{"formula": "SrCa2Cu2Si2", "sg": "R-3m", "xc": "DFT-r2SCAN", "real dielectric function ε1(633 nm)": 10, "imaginary part of the dielectric constant at a wavelength of 633 nm": 25}
{"formula": "zirconium titanium nitride Zr3TiN", "sg": "Pm-3m, no. 221", "xc": "DFT-r2SCAN", "real dielectric function ε1(633 nm)": -0.64, "imaginary part of the dielectric constant at a wavelength of 633 nm": 16}